First-principles data

DFT (LDA) gives the (110) surface of MgRuIrSn (space group F-43m) (6.7 Å film) a vacuum work function of 4.53 eV. DFT-PBEsol predicts that K2TlPO4(100) (space group Imm2) (11.3 Å slab) has an electron affinity (EA) of 1.33 eV. r2SCAN-L gives a neutral Sb-on-Al antisite in Zr5AlSb3 (space group P63/mcm) (36-atom cell, from the pure elements) (remark: doubtful: it includes the strain energy of another functional's geometry) a defect formation energy of 0.12 eV. DFT-PBEsol predicts that Ta6Fe7(10-11) (space group R-3m) (8.2 Å slab) has a vacuum work function of 4.30 eV. mBEEF predicts that Mg4La2AuAg (space group Amm2) has a DOS near EF (about ±0.4 eV) of 0.628 states/eV per atom. HSEsol gives a Mo dopant on a Fe site (Mo_Fe) in NbFe2 (space group Fd-3m) (site fraction 1/16) a DOS near EF (about ±0.4 eV) of 0.609 states/eV per atom, a spin polarization around the Fermi energy of 40.86 %, a total magnetic moment per cell of 37.05 μ_B and a highest spin magnetic moment among all atomic sites of 2.880 μ_B. DFT-PBEsol predicts that Sc2TiMnSi2 (space group P-4m2) has a DOS near EF (about ±0.2 eV) of 0.941 states/eV per atom, a spin polarization around the Fermi energy of -14.78 %, a C11 of 97.55 GPa, a C12 of 111.4 GPa, a C13 of 82.40 GPa and a C33 of 230.2 GPa. Measurements on bulk LiCl (Fm-3m) find a band gap of 9.5 eV (approximate, exciton absorption not clearly separated, optical absorption). DFT (LDA) gives B3 lithium chloride(110) (15.4 Å slab) a calculated electronic band gap of 5.78 eV. DFT (r2SCAN) predicts that BaRh2Zn2(100) (space group I4/mmm) (9.0 Å slab) has a vacuum work function of 3.56 eV. DFT-PBEsol gives a H dopant on an O site (H_O) (site 1 of 3) in theta-alumina (dopant: H, 2.78%) a total magnetic moment per cell of 1 μ_B and a highest spin magnetic moment among all atomic sites of 0.100 μ_B. PET-OMat-S (machine-learned potential) predicts that Ta11W (space group Cmmm) has a ΔHf of -0.01 eV/atom. DFT (r2SCAN) predicts that a (001) film of NbGe (t ≈ 10 Å, outermost Nb atoms replaced with Ti) has a vacuum work function of 4.02 eV. hybrid DFT (HSE06) predicts that Rh5In7 (space group I4mm) has a DOS near EF (about ±0.4 eV) of 0.446 states/eV per atom. hybrid DFT (HSE06) gives an As dopant on a N site (As_N) in barium nitride hydride (space group P-3m1) (site fraction 1/9) a calculated largest gap near EF of 2.395 eV and a calculated E_LUMO − E_HOMO of 2.395 eV. DFT-PBEsol predicts that a Hf dopant on a Ta site (Hf_Ta) in TiTaCo2Al4 (space group P4mm) (site fraction 1/4) has an energy of substitution of -0.33 eV. DFT (r2SCAN) predicts that a Zr dopant on a Ru site (Zr_Ru) in rutile ruthenium dioxide (dopant: Zr, 25%) has a DOS near EF (about ±0.4 eV) of 0.613 states/eV per atom. DFT-PBEsol gives a neutral vacant Pd site (Va_Pd) (8-fold site) in Pd4CuAl3 (space group P4/mmm) (32-atom supercell) a DOS near EF (about ±0.4 eV) of 0.339 states/eV per atom. PET-OMat-S (machine-learned potential) gives Mn3Ga4 (space group R-3m) a C44 of 30.35 GPa, a νH of 0.272, a longitudinal wave speed cL in a polycrystal of 4.005 km/s, a transverse elastic wave velocity in the polycrystal of 2.242 km/s and a Debye temperature from elastic wave velocities of 303.0 K. DFT (LDA) predicts that Ti2Pt2Pd (space group P4/mbm) (remark: doubtful: it includes the strain energy of another functional's geometry) has a ΔHf of -0.78 eV/atom. SevenNet-l3i5 (machine-learned potential) gives LaYSbO4I (space group I4/mmm) a bulk modulus B of 55 GPa. r2SCAN+D3(BJ)-ATM gives the (11-20) surface of InGaF6 (space group R-3) (10.3 Å film) an ionization potential of 10.11 eV. DFT (r2SCAN) predicts that magnesium sulfate(110) (space group I4_1/amd) (11.6 Å slab) has an electron affinity (EA) of 2.25 eV. DFT (r2SCAN) gives Sc2Ni3Si (space group P6_3/mmc) a unit-cell parameter a of 4.967 angstrom and a unit cell dimension c of 7.649 angstrom. PET-OMat-S (machine-learned potential) predicts that Pt4Al3In3 (space group Cm) has an arithmetic mean of the Voigt and Reuss shear moduli of 48.24 GPa, a Hill-averaged Young's modulus of 128.4 GPa, an ω_max(Γ) of the simulation cell of 305.1 cm-1, a mixing energy relative to Pt2In3 and Pt2Al3 in the P-3m1 structure of 42.16 meV atom⁻¹, a νH of 0.331 and a longitudinal wave speed cL in a polycrystal of 4.187 km/s. SevenNet-l3i5+D3(BJ) (machine-learned potential) predicts that the (100) surface of KLiCu2Cl4 (space group I222) (12.7 Å film) has a surface energy γ of 0.49 J/m². mBEEF predicts that a neutral vacant Mg site (Va_Mg) (next to 4 Ca and 4 La) in Ca3Mg4La (space group P4/mmm) (vs. pure elements, 32 atoms/cell) (remark: doubtful: it includes the strain energy of another functional's geometry) has a defect formation energy of 1.04 eV. TM predicts that YSc2Hf3C3N3 (space group Cm) has a DOS near EF (about ±0.4 eV) of 0.128 states/eV per atom. DFT (r2SCAN) gives Ba3LaO4(010) (space group C2/m) (5.7 Å slab) a surface energy γ of 0.88 J/m². vdW-DF-C09 predicts that WPtNi(110) (space group I4mm) (5.8 Å slab) has a DOS near EF (about ±0.2 eV) of 0.992 states/eV per atom. DFT-PBEsol predicts that Mg3Au2In(101) (space group P4/mmm) (12.5 Å slab) has a vacuum work function of 3.98 eV. DFT (LDA) gives a B dopant on a N site (B_N) in Y4CNSe2 (space group P2/m) (site fraction 1/4) a DOS near EF (about ±0.4 eV) of 0.201 states/eV per atom. TASK predicts that BeZnS2 (space group I-42d) has a calculated largest gap near EF of 4.397 eV and a calculated E_LUMO − E_HOMO of 4.397 eV.